Calculated properties

According to PBEsol+SOC, CaCo2Si2 in No. 139 (in the CaAg2Si2 lattice) has a magnetic moment of 0.23 μ_B/atom.

According to rSCAN, V2S3Te in No. 156 has a magnetic moment of 0.39 μ_B/atom.

According to r2SCAN, TiPd3Zn2 in No. 123 has a magnetic moment of 0.13 μ_B/atom.

According to MN15-L, ThCr2Si2-type LaCo2P2 (under an applied pressure of 6 GPa) has a magnetic moment of 0.50 μ_B/atom. When LaCo2P2 (I4/mmm) at ambient pressure is measured, the saturation moment per atom is 0.16 μB.

At the HSE03 level, CoNi5 in No. 123 (-1.6% [110] uniaxial strain) shows a magnetic moment of 1.04 μ_B/atom.

According to DD-RSH-CAM, AgMn2InTe4 in No. 121 (under biaxial strain of -1.5% in the (001) plane) has a magnetic moment of 0.00 μ_B/atom.

According to N12, Ag2MnSnS4 in I-42m has a magnetic moment of 0.00 μ_B/atom.

At the r²SCAN+D3(BJ) level, VZrPtS6 in No. 156 shows a magnetic moment of 0.12 μ_B/atom.

According to PBEsol, MnCr2Se4 in No. 2 (ε_biax = -3% in the (001) plane, all other strains zero) has a magnetic moment of 0.00 μ_B/atom.

According to r2SCAN, LaTi2Ga2 in I4/mmm has a magnetic moment of 0.47 μ_B/atom.

At the TASK level, AgFeI4 in No. 82 (remark: not the ground state) shows a magnetic moment of 0.83 μ_B/atom.

According to r2SCAN, Ti4SiGe3 in No. 8 (in the Sn4SiGe3 lattice) has a magnetic moment of 0.37 μ_B/atom.